- CsTa5W2Si14N28 [Pm, No. 6]: DFT-r2SCAN net moment 0.00 μB/atom